Simulation summary

La4MgTi3O12 in P-1; DFT-r2SCAN; density 6.17 g/cm³; energy above competing phases -1 meV/atom; cohesive energy 6.82 eV/atom; states at Fermi level 0.15 per eV per atom
Sr2Ga6O11 in Pnnm; PBE0 (remark: without LO-TO splitting); top optical phonon 832 cm-1
K2TbCl5 in Pnma; DFT-r2SCAN; density 3.19 g/cm³; energy above competing phases -23 meV/atom
Li2Ni3AlO6 in C2; r2SCAN+U; bulk modulus 165 GPa
(01-15)-oriented Hf3NbC2N2 surface in R-3m; DFT-r2SCAN; surface energy 2.14 J/m2
LuAuO2 in R-3m; r2SCANh; electronic permittivity 5.12; lowest optical vibration at Γ 82 cm⁻¹; highest vibration at Γ, with the longitudinal shift 680 cm⁻¹
(001)-oriented Hf4TaN5 surface in I4/m; DFT-r2SCAN; surface energy 1.56 J/m2
hexagonal gallium(III) phosphide; DFT-r2SCAN; density 4.13 g/cm³; energy above competing phases 10 meV/atom; cohesive energy 3.63 eV/atom; vs experimental value: GaP (zincblende, F-43m): density = 4.13 g/cm³ (300 K), cohesive energy = 3.65 eV per atom